Calculated properties

a shorted capacitor of wurtzite Al0.67Sc0.33N (0001) between Ti-ended TiN(111) electrodes, 8 cation planes thick, ordered alloy with zigzag chains of the rarer cation, at -2% biaxial strain, rock-salt TiN strained to fit the film, abrupt single-domain model, planes counted from the interface that the polarization points away from / r2SCAN+rVV10 (remark: not checked against measurements; the electrode is strained by up to 7.5%) / local cation–anion polar displacement normal to the interface at cation plane 7 0.59 angstrom / local cation–anion polar displacement normal to the interface at cation plane 8 0.63 angstrom